First-principles data

crystal, system, method, remark, nitrogen-14 hyperfine interaction tensor eigenvalue closest to zero [MHz], ¹⁴N principal hyperfine coupling constant (middle by magnitude) [MHz], ¹⁴N HFC tensor principal value of greatest magnitude [MHz], core spin-polarisation contribution to the ¹⁴N Fermi contact term [MHz]
aluminium nitride, "Ti atom occupying an Al lattice site paired with interstitial H, charge +1, spin 1/2, about Cs symmetry, nucleus: N with 3 Al at 1.88 to 1.89 Å and 1 Ti at 2.07 Å, 2.07 Å from the atom with the most spin", DFT-HSE06, this charge is never the stable one, -0.19, -4.46, -4.73, -0.46